GeSb2Te4 [R-3m] / DFT (PBEsol) / formation energy from the elements: -0.02 eV/atom; vs expt.: formation enthalpy = -79.14 kJ/mol (layered tetradymite-like, 298 K, silver-saturated, extrapolated from 455-505 K, EMF of galvanic cells)